DFT results

| Crystal | Theory | Remark | Result |
|---|---|---|---|
| the reaction MoI3* → MoI2* + I* on Mo(110) | harmonic transition-state theory on optB88-vdW//rev-vdW-DF2 | the same calculation in rev-vdW-DF2 missed its lab check on barriers; a bond is so stretched that an adsorbate may be little more than its pieces; the barrier may be too low, as DFT didn't follow the whole path | decadic logarithm of the forward rate coefficient in s⁻¹ at 200 °C 11.3; decadic logarithm of the forward rate coefficient in s⁻¹ at 300 °C 11.5; decadic logarithm of the forward rate coefficient in s⁻¹ at 400 °C 11.7; log10 of the backward rate constant in site⁻¹ s⁻¹ at 300 °C and unit coverages 8.2 |
| the reaction Al(C2H5)2* + CoCl2* → Al(C2H5)2Cl* + CoCl* on Al/Co-terminated CoAl(110) | harmonic transition-state theory on optB88-vdW//rev-vdW-DF2 | the same calculation in rev-vdW-DF2 missed its lab check on barriers; the saddle has no imaginary mode on a rigid slab; close to its periodic image, so may depend on the cell's size; the saddle is only one stage's, and another may be higher; the barrier may be too low, as DFT didn't follow the whole path; DFT didn't follow the whole path | log10 of the forward rate constant in s⁻¹ at 200 °C, per site at unit coverages 9.2; log10 of the forward rate constant in s⁻¹ at 300 °C, per site at unit coverages 9.9; log10 of the forward rate constant in s⁻¹ at 400 °C, per site at unit coverages 10.4 |
| the reaction Al(CH3)2* → Al(CH3)* + CH3* on Rh(111) | harmonic transition-state theory on rev-vdW-DF2 | this method missed its lab check on barriers; no saddle was found on the path | decadic logarithm of the forward rate coefficient in s⁻¹ at 200 °C 12.9; decadic logarithm of the forward rate coefficient in s⁻¹ at 300 °C 13.0; decadic logarithm of the forward rate coefficient in s⁻¹ at 400 °C 13.0; log10 of the backward rate constant in site⁻¹ s⁻¹ at 300 °C and unit coverages 10.8 |
| the reaction CH2OH* → HCHO* + H* on Al-terminated Al3Ti(110) | harmonic transition-state theory on r2SCAN+rVV10//rev-vdW-DF2 | the same calculation in rev-vdW-DF2 missed its lab check on barriers | decadic logarithm of the forward rate coefficient in s⁻¹ at 200 °C 6.9; decadic logarithm of the forward rate coefficient in s⁻¹ at 300 °C 7.9; decadic logarithm of the forward rate coefficient in s⁻¹ at 400 °C 8.6; log10 of the backward rate constant in site⁻¹ s⁻¹ at 300 °C and unit coverages 4.8 |
| CH3NC(CH3)(O)NCH3* dissociation into CH3NC(CH3)O* and CH3N* on Ru(10-11) | harmonic transition-state theory on optB88-vdW//rev-vdW-DF2 | the same calculation in rev-vdW-DF2 missed its lab check on barriers | decadic logarithm of the forward rate coefficient in s⁻¹ at 200 °C 8.7; decadic logarithm of the forward rate coefficient in s⁻¹ at 300 °C 9.6; decadic logarithm of the forward rate coefficient in s⁻¹ at 400 °C 10.2; log10 of the backward rate constant in site⁻¹ s⁻¹ at 300 °C and unit coverages -3.7 |
| CCCHO(a) → CCCO(a) + H(a) on the Cu(111) facet | harmonic transition-state theory on rev-vdW-DF2 | this method missed its lab check on barriers | decadic logarithm of the forward rate coefficient in s⁻¹ at 200 °C 2.8; decadic logarithm of the forward rate coefficient in s⁻¹ at 300 °C 4.6; decadic logarithm of the forward rate coefficient in s⁻¹ at 400 °C 5.9; log10 of the backward rate constant in site⁻¹ s⁻¹ at 300 °C and unit coverages 5.8 |
| SiF2(a) → SiF(a) + F(a) on the Ir(111) facet | harmonic transition-state theory on optB88-vdW//rev-vdW-DF2 | the same calculation in rev-vdW-DF2 missed its lab check on barriers | decadic logarithm of the forward rate coefficient in s⁻¹ at 200 °C -1.3; decadic logarithm of the forward rate coefficient in s⁻¹ at 300 °C 1.1; decadic logarithm of the forward rate coefficient in s⁻¹ at 400 °C 2.8; log10 of the backward rate constant in site⁻¹ s⁻¹ at 300 °C and unit coverages 11.9; log10 of the reactive sticking probability at 300 °C 0.0 |
| Ta(NH)F4* → Ta(HF)NF3* on the N-terminated ε-TaN(10-11) surface | harmonic transition-state theory on optB88-vdW//rev-vdW-DF2 | the same calculation in rev-vdW-DF2 missed its lab check on barriers | decadic logarithm of the forward rate coefficient in s⁻¹ at 200 °C -2.4; decadic logarithm of the forward rate coefficient in s⁻¹ at 300 °C 0.5; decadic logarithm of the forward rate coefficient in s⁻¹ at 400 °C 2.5; log10 kb(300 °C) in s⁻¹, backward reaction 8.6 |
| dissociation of adsorbed Al(C2H5)Br2 into Al(C2H5)Br* and Br* on Al-terminated Al3Ta(110) | harmonic transition-state theory on optB88-vdW//rev-vdW-DF2 | the same calculation in rev-vdW-DF2 missed its lab check on barriers; no saddle was found on the path | decadic logarithm of the forward rate coefficient in s⁻¹ at 200 °C 9.5; decadic logarithm of the forward rate coefficient in s⁻¹ at 300 °C 10.3; decadic logarithm of the forward rate coefficient in s⁻¹ at 400 °C 10.9; log10 of the reactive sticking probability at 300 °C 0.0 |
| the reaction SiCl2* → SiCl* + Cl* on Si-terminated TaSi2(10-12) | harmonic transition-state theory on rev-vdW-DF2 | this method missed its lab check on barriers; the saddle is mainly another motion than the bond's breaking | decadic logarithm of the forward rate coefficient in s⁻¹ at 200 °C 8.9; decadic logarithm of the forward rate coefficient in s⁻¹ at 300 °C 9.5; decadic logarithm of the forward rate coefficient in s⁻¹ at 400 °C 9.9; log10 of the backward rate constant in site⁻¹ s⁻¹ at 300 °C and unit coverages 3.6; log10 of the reactive sticking probability at 300 °C 0.0 |
| hydrogen loss from adsorbed CH2CH (CH2CH* → C2H2* + H*) on the Mo/Si-terminated (110) slab of tetragonal MoSi2 | harmonic transition-state theory on optB88-vdW//rev-vdW-DF2 | the same calculation in rev-vdW-DF2 missed its lab check on barriers | decadic logarithm of the forward rate coefficient in s⁻¹ at 200 °C 10.1; decadic logarithm of the forward rate coefficient in s⁻¹ at 300 °C 10.5; decadic logarithm of the forward rate coefficient in s⁻¹ at 400 °C 10.9; log10 of the backward rate constant in site⁻¹ s⁻¹ at 300 °C and unit coverages 5.9 |
| surface reaction CH3N(CH3)CH2C(CH3)O* → CH3N(CH3)CHC(CH3)O* + H* on the Ni-terminated δ-Ni2Si(100) surface (axes b < a < c) | harmonic transition-state theory on optB88-vdW//rev-vdW-DF2 | the same calculation in rev-vdW-DF2 missed its lab check on barriers | decadic logarithm of the forward rate coefficient in s⁻¹ at 200 °C 6.2; decadic logarithm of the forward rate coefficient in s⁻¹ at 300 °C 7.6; decadic logarithm of the forward rate coefficient in s⁻¹ at 400 °C 8.6; log10 of the backward rate constant in site⁻¹ s⁻¹ at 300 °C and unit coverages 7.0; log10 of the reactive sticking probability at 300 °C 0.0 |